Simulation summary

Q: What does DFT (r2SCAN) give for Ti3InC2 (space group No. 194)?
A: The bare Drude plasma energy is 3.45 eV, the smallest principal Drude plasma energy ħω_p is 1.97 eV, the lowest volume plasmon energy Ep is 12.77 eV, the solar absorptance at zero transmittance is 48 %, the visible light transmission (VLT) through a 10 nm film is 24 % and the width of the hyperbolic region is 0.00 eV.

Task: estimate the DFT (r2SCAN) result for Zr3Nb2Ir3 (space group No. 193).
Answer: bare Drude plasma energy 3.49 eV, smallest principal Drude plasma energy ħω_p 2.47 eV, lowest volume plasmon energy Ep 15.50 eV, solar absorptance at zero transmittance 41 %, visible light transmission (VLT) through a 10 nm film 17 % and width of the hyperbolic region 0.00 eV

Q: What does DFT (r2SCAN) give for Ti2TaV2B6 (space group Cmmm)?
A: The bare Drude plasma energy is 3.37 eV, the smallest principal Drude plasma energy ħω_p is 2.91 eV, the lowest volume plasmon energy Ep is 22.73 eV, the solar absorptance at zero transmittance is 44 %, the visible light transmission (VLT) through a 10 nm film is 22 % and the width of the hyperbolic region is 0.00 eV.

Q: What does DFT (r2SCAN) give for La2Mg4RuPt (space group No. 38)?
A: The bare Drude plasma energy is 2.86 eV, the smallest principal Drude plasma energy ħω_p is 2.03 eV, the lowest volume plasmon energy Ep is 11.09 eV, the negative of the ratio of the real to the imaginary part of the permittivity at 633 nm is 0.14, the solar absorptance at zero transmittance is 41 % and the visible light transmission (VLT) through a 10 nm film is 27 %.

Task: estimate the DFT (r2SCAN) result for Mg2NiCuGa4 (space group No. 38).
Answer: bare Drude plasma energy 5.79 eV, smallest principal Drude plasma energy ħω_p 5.12 eV, lowest volume plasmon energy Ep 14.48 eV, negative of the ratio of the real to the imaginary part of the permittivity at 633 nm 0.08, solar absorptance at zero transmittance 34 % and visible light transmission (VLT) through a 10 nm film 16 %

Q: What does DFT (r2SCAN) give for Mg4Rh5Sn (space group No. 123)?
A: The bare Drude plasma energy is 5.26 eV, the smallest principal Drude plasma energy ħω_p is 4.09 eV, the lowest volume plasmon energy Ep is 15.97 eV, the negative of the ratio of the real to the imaginary part of the permittivity at 633 nm is 0.35, the solar absorptance at zero transmittance is 37 % and the visible light transmission (VLT) through a 10 nm film is 32 %.

Task: estimate the DFT (r2SCAN) result for Ag2SnSb (space group C2/m).
Answer: bare Drude plasma energy 5.92 eV, smallest principal Drude plasma energy ħω_p 4.85 eV, lowest volume plasmon energy Ep 10.79 eV, negative of the ratio of the real to the imaginary part of the permittivity at 633 nm 0.54, solar absorptance at zero transmittance 29 % and visible light transmission (VLT) through a 10 nm film 20 %

Q: What does DFT (r2SCAN) give for MgGa12Al6 (space group No. 166)?
A: The bare Drude plasma energy is 6.01 eV, the smallest principal Drude plasma energy ħω_p is 4.60 eV, the lowest volume plasmon energy Ep is 14.07 eV, the negative of the ratio of the real to the imaginary part of the permittivity at 633 nm is 1.5, the solar absorptance at zero transmittance is 14 % and the visible light transmission (VLT) through a 10 nm film is 11 %.

Q: What does DFT (r2SCAN) give for CaAu2Bi (space group No. 225)?
A: The bare Drude plasma energy is 6.29 eV, the lowest volume plasmon energy Ep is 11.90 eV, the negative of the ratio of the real to the imaginary part of the permittivity at 633 nm is 0.79, the solar absorptance at zero transmittance is 32 %, the visible light transmission (VLT) through a 10 nm film is 31 % and the mean imaginary part of the interband dielectric function from 800 to 2500 nm is 29.

Q: What does DFT (r2SCAN) give for YbRuIrGe2 (space group No. 119)?
A: The bare Drude plasma energy is 3.58 eV, the smallest principal Drude plasma energy ħω_p is 3.21 eV, the lowest volume plasmon energy Ep is 15.72 eV, the solar absorptance at zero transmittance is 50 %, the visible light transmission (VLT) through a 10 nm film is 30 % and the width of the hyperbolic region is 0.00 eV.

Task: estimate the DFT (r2SCAN) result for NbNiSn (space group No. 194).
Answer: bare Drude plasma energy 2.73 eV, smallest principal Drude plasma energy ħω_p 2.40 eV, lowest volume plasmon energy Ep 18.76 eV, solar absorptance at zero transmittance 47 %, visible light transmission (VLT) through a 10 nm film 26 % and width of the hyperbolic region 0.00 eV

Q: What does r2SCAN+rVV10 give for niobium triselenide (space group No. 11)?
A: The bare Drude plasma energy is 1.75 eV, the smallest principal Drude plasma energy ħω_p is 0.48 eV, the lowest volume plasmon energy Ep is 21.17 eV, the solar absorptance at zero transmittance is 60 %, the visible light transmission (VLT) through a 10 nm film is 33 % and the width of the hyperbolic region is 0.18 eV.
In the lab, it shows a plasma energy of 1.15 eV (along chain direction).

Q: What does DFT (r2SCAN) give for K8Au2OSe (space group Cmmm)?
A: The bare Drude plasma energy is 1.31 eV, the smallest principal Drude plasma energy ħω_p is 0.97 eV, the lowest volume plasmon energy Ep is 1.34 eV, the optical transparency window width ΔE above the plasmon is 0.69 eV, the solar absorptance at zero transmittance is 74 % and the visible light transmission (VLT) through a 10 nm film is 73 %.

Q: What does DFT (r2SCAN) give for CaTiPt2Ga2 (space group P-3m1)?
A: The bare Drude plasma energy is 4.45 eV, the smallest principal Drude plasma energy ħω_p is 3.82 eV, the lowest volume plasmon energy Ep is 13.64 eV, the solar absorptance at zero transmittance is 46 %, the visible light transmission (VLT) through a 10 nm film is 26 % and the width of the hyperbolic region is 0.00 eV.

Task: estimate the DFT (r2SCAN) result for LaNiCu4 (space group No. 187).
Answer: bare Drude plasma energy 4.04 eV, smallest principal Drude plasma energy ħω_p 3.29 eV, lowest volume plasmon energy Ep 8.76 eV, negative of the ratio of the real to the imaginary part of the permittivity at 633 nm 0.47, solar absorptance at zero transmittance 34 % and visible light transmission (VLT) through a 10 nm film 31 %

Task: estimate the DFT (r2SCAN) result for La2Pd3Si (space group No. 25).
Answer: bare Drude plasma energy 3.32 eV, smallest principal Drude plasma energy ħω_p 3.16 eV, lowest volume plasmon energy Ep 11.14 eV, negative of the ratio of the real to the imaginary part of the permittivity at 633 nm 0.31, solar absorptance at zero transmittance 44 % and visible light transmission (VLT) through a 10 nm film 34 %

Task: estimate the DFT (r2SCAN) result for LaNiGa (space group C2/m).
Answer: bare Drude plasma energy 3.21 eV, smallest principal Drude plasma energy ħω_p 2.74 eV, lowest volume plasmon energy Ep 12.84 eV, solar absorptance at zero transmittance 43 %, visible light transmission (VLT) through a 10 nm film 25 % and width of the hyperbolic region 0.00 eV

Task: estimate the DFT (r2SCAN) result for SrPd4CuSn2 (space group No. 166).
Answer: bare Drude plasma energy 5.56 eV, smallest principal Drude plasma energy ħω_p 3.64 eV, lowest volume plasmon energy Ep 11.68 eV, negative of the ratio of the real to the imaginary part of the permittivity at 633 nm 0.57, solar absorptance at zero transmittance 34 % and visible light transmission (VLT) through a 10 nm film 41 %

Q: What does DFT (r2SCAN) give for ordered LaGe0.5Si0.5 (space group No. 38)?
A: The bare Drude plasma energy is 2.91 eV, the smallest principal Drude plasma energy ħω_p is 2.50 eV, the lowest volume plasmon energy Ep is 13.22 eV, the solar absorptance at zero transmittance is 52 %, the visible light transmission (VLT) through a 10 nm film is 30 % and the width of the hyperbolic region is 0.00 eV.

Q: What does DFT (r2SCAN) give for Sr3Ga2Ge2 (space group No. 12)?
A: The bare Drude plasma energy is 2.80 eV, the smallest principal Drude plasma energy ħω_p is 1.86 eV, the lowest volume plasmon energy Ep is 12.04 eV, the solar absorptance at zero transmittance is 57 %, the visible light transmission (VLT) through a 10 nm film is 34 % and the width of the hyperbolic region is 0.08 eV.

Q: What does DFT (r2SCAN) give for Sr3Pd7Cu2 (space group No. 166)?
A: The bare Drude plasma energy is 3.01 eV, the smallest principal Drude plasma energy ħω_p is 2.49 eV, the lowest volume plasmon energy Ep is 8.06 eV, the negative of the ratio of the real to the imaginary part of the permittivity at 633 nm is 0.14, the solar absorptance at zero transmittance is 43 % and the visible light transmission (VLT) through a 10 nm film is 24 %.

Task: estimate the DFT (r2SCAN) result for Ca2ZnSn (space group Fm-3m).
Answer: bare Drude plasma energy 1.99 eV, lowest volume plasmon energy Ep 11.68 eV, negative of the ratio of the real to the imaginary part of the permittivity at 633 nm 0.30, solar absorptance at zero transmittance 37 %, visible light transmission (VLT) through a 10 nm film 33 % and mean imaginary part of the interband dielectric function from 800 to 2500 nm 50

Task: estimate the DFT (r2SCAN) result for Ca3Ag9Ga2 (space group Immm).
Answer: bare Drude plasma energy 4.60 eV, smallest principal Drude plasma energy ħω_p 3.81 eV, lowest volume plasmon energy Ep 8.62 eV, negative of the ratio of the real to the imaginary part of the permittivity at 633 nm 1.4, solar absorptance at zero transmittance 22 % and visible light transmission (VLT) through a 10 nm film 35 %

Q: What does DFT (r2SCAN) give for DyRuSi (space group No. 62)?
A: The bare Drude plasma energy is 2.90 eV, the smallest principal Drude plasma energy ħω_p is 2.04 eV, the lowest volume plasmon energy Ep is 17.54 eV, the solar absorptance at zero transmittance is 49 %, the visible light transmission (VLT) through a 10 nm film is 27 % and the width of the hyperbolic region is 0.00 eV.

Q: What does DFT (r2SCAN) give for WNiP (space group P-62m)?
A: The bare Drude plasma energy is 2.86 eV, the solar absorptance at zero transmittance is 47 %, the visible light transmission (VLT) through a 10 nm film is 26 % and the mean imaginary part of the interband dielectric function from 800 to 2500 nm is 37.

Task: estimate the DFT (r2SCAN) result for Y3Mg3RhCuAl (space group No. 174).
Answer: bare Drude plasma energy 3.23 eV, smallest principal Drude plasma energy ħω_p 2.54 eV, lowest volume plasmon energy Ep 12.59 eV, negative of the ratio of the real to the imaginary part of the permittivity at 633 nm 0.45, solar absorptance at zero transmittance 36 % and visible light transmission (VLT) through a 10 nm film 27 %

Q: What does DFT (r2SCAN) give for Mg6ZnSn (space group No. 123)?
A: The bare Drude plasma energy is 6.97 eV, the lowest volume plasmon energy Ep is 11.95 eV, the negative of the ratio of the real to the imaginary part of the permittivity at 633 nm is 1.2, the solar absorptance at zero transmittance is 20 %, the visible light transmission (VLT) through a 10 nm film is 17 % and the width of the hyperbolic region is 0.00 eV.

Q: What does DFT (r2SCAN) give for Sc5Al2Bi (space group No. 140)?
A: The bare Drude plasma energy is 1.88 eV, the smallest principal Drude plasma energy ħω_p is 1.82 eV, the lowest volume plasmon energy Ep is 14.17 eV, the negative of the ratio of the real to the imaginary part of the permittivity at 633 nm is 0.14, the solar absorptance at zero transmittance is 47 % and the visible light transmission (VLT) through a 10 nm film is 36 %.

Task: estimate the DFT (r2SCAN) result for Mg5InSn4 (space group No. 123).
Answer: bare Drude plasma energy 9.86 eV, smallest principal Drude plasma energy ħω_p 9.25 eV, lowest volume plasmon energy Ep 12.66 eV, negative of the ratio of the real to the imaginary part of the permittivity at 633 nm 5.6, solar absorptance at zero transmittance 13 % and visible light transmission (VLT) through a 10 nm film 35 %

Task: estimate the DFT (r2SCAN) result for Y2Pd4GaGe3 (space group P-4m2).
Answer: bare Drude plasma energy 4.87 eV, smallest principal Drude plasma energy ħω_p 3.95 eV, lowest volume plasmon energy Ep 14.76 eV, negative of the ratio of the real to the imaginary part of the permittivity at 633 nm 0.48, solar absorptance at zero transmittance 38 % and visible light transmission (VLT) through a 10 nm film 38 %

Q: What does DFT (r2SCAN) give for Mg2Ga6Sn (space group No. 44)?
A: The bare Drude plasma energy is 5.94 eV, the smallest principal Drude plasma energy ħω_p is 4.95 eV, the lowest volume plasmon energy Ep is 13.63 eV, the negative of the ratio of the real to the imaginary part of the permittivity at 633 nm is 0.61, the solar absorptance at zero transmittance is 24 % and the visible light transmission (VLT) through a 10 nm film is 11 %.

Q: What does DFT (r2SCAN) give for Sr2MgIr3Sn4 (space group No. 115)?
A: The bare Drude plasma energy is 3.95 eV, the smallest principal Drude plasma energy ħω_p is 2.65 eV, the lowest volume plasmon energy Ep is 13.40 eV, the negative of the ratio of the real to the imaginary part of the permittivity at 633 nm is 0.40, the solar absorptance at zero transmittance is 39 % and the visible light transmission (VLT) through a 10 nm film is 40 %.